Calculated properties

triclinic PtS₄Zr in P1̄ by MACE-MPA-0+D3(BJ) (machine-learned potential) -> E_f -0.95 eV atom⁻¹